{"formula": "Cl/Cu(111) at a coverage of 9.1 atoms/nm²", "case": "recoil ejection of CuCl from the surface, whole-group outward normal kick of CuCl (shared ligands counted), surface bonds 9 Cu-Cu + 2 Cu-Cl + 2 Cl-Cu, Cu depth 1.60 Å below the highest atom, 0.66 nm² cell at 0 K", "xc": "DFT-r2SCAN", "average net atomic charge (Bader) per Cl atom bonded to it before the recoil is applied [e]": -0.48, "average net atomic charge (Bader) per Cu atom bonded to it before the recoil is applied [e]": 0.16}